β-Si3N4(0001) with 6.0 NH2 and 6.0 NH per nm², N atom (in Cl3H5HfN3Ti; bonded to 2 H and Hf; donating an H bond to N) of the adsorbed product of the step Hf-N-H* + TiCl4 → Hf-N-TiCl3* + HCl (earlier: HfCl4 binds at N-H and loses Cl as HCl, then NH3 replaces the grafted group's Cl with NH2, releasing HCl (three times)), coverage 0.67 per nm² | HSE06 ΔSCF on r2SCAN+rVV10 geometries (remark: its lab check passed, but had no case like this; the product may have lower forms) | core-level N 1s binding energy (from the vacuum level of the adsorbate-free surface, calibrated to one measured line): 401.03 eV | core-level N 1s binding-energy shift (relative to the substrate's own line): 0.59 eV
TMS-functionalized α-cristobalite SiO$_{2}$(101) with 2.4 O-TMS and 2.4 OH per nm², N atom (in a molecule with no bond to the surface; bonded to 2 C and Hf; one of 3 alike) of intact adsorbed HfCp(NMe2)3, θ = 0.61 nm⁻² | r2SCAN ΔSCF on r2SCAN+rVV10 geometries (remark: its lab check passed, but had no case like this; one of several forms of this termination) | core-level N 1s binding energy (from the vacuum level of the adsorbate-free surface, calibrated to one measured line): 402.11 eV